Formula & Case & Theory & Remark & Result \\
\hline
3C-SiC (F-43m) with Ga on 1.56% of the C sites (7.6×10²⁰ cm⁻³) & periodic array of neutral dopants, at the undoped r2SCAN lattice, no spin-orbit coupling & TASK on r²SCAN geometries & not checked against measurements & calculated mean energy of the second-lowest minority-spin impurity band in the gap (above the valence band edge) 1.35 eV; calculated bottom of the second-lowest minority-spin impurity band in the gap (above the valence band edge) 1.19 eV; calculated top of the second-lowest minority-spin impurity band in the gap (above the valence band edge) 1.51 eV; filling of the second-lowest minority-spin impurity band in the gap 52 %; share on Ga of the second-lowest minority-spin impurity band in the gap 30 %; weight of the second-lowest minority-spin in-gap impurity band on the atoms neighboring Ga 24 % \\
4H-SiC (P63mc) with Ga on 2.78% of the C sites (1.3×10²¹ cm⁻³) & periodic array of neutral dopants, site beside 4 Si (hexagonal), at the undoped r2SCAN lattice, site symmetry 3m, no spin-orbit coupling & HSE06 on r²SCAN geometries & not checked against measurements; another form is close in energy, and other methods may prefer it; the valence band edge is ill-defined & calculated mean energy of the second-lowest minority-spin impurity band in the gap (above the valence band edge) 1.12 eV; calculated bottom of the second-lowest minority-spin impurity band in the gap (above the valence band edge) 0.80 eV; calculated top of the second-lowest minority-spin impurity band in the gap (above the valence band edge) 2.06 eV; filling of the second-lowest minority-spin impurity band in the gap 75 %; share on Ga of the second-lowest minority-spin impurity band in the gap 32 %; weight of the second-lowest minority-spin in-gap impurity band on the atoms neighboring Ga 27 % \\
GaN (P63mc) with Si on 2.78% of the N sites (1.2×10²¹ cm⁻³) & periodic array of neutral dopants, at the undoped r2SCAN lattice, no spin-orbit coupling & TASK on r²SCAN geometries & not checked against measurements; the valence band edge is ill-defined & calculated mean energy of the second-lowest minority-spin impurity band in the gap (above the valence band edge) 1.31 eV; calculated bottom of the second-lowest minority-spin impurity band in the gap (above the valence band edge) 1.18 eV; calculated top of the second-lowest minority-spin impurity band in the gap (above the valence band edge) 1.49 eV; filling of the second-lowest minority-spin impurity band in the gap 13 %; share on Si of the second-lowest minority-spin impurity band in the gap 22 %; weight of the second-lowest minority-spin in-gap impurity band on the atoms neighboring Si 28 % \\